Calculated properties

crystal & space group & case & method & magnetization M [Bohr magnetons per atom] \\
\hline
triclinic C₁₀H₈Cl₂CuI₂N₂ & P1̄ & +1% uniaxial strain along [100] & HSE06+D3(BJ) & 0.0 \\
RbErS2 & P63/mmc & - & HSE06 & 0.8 \\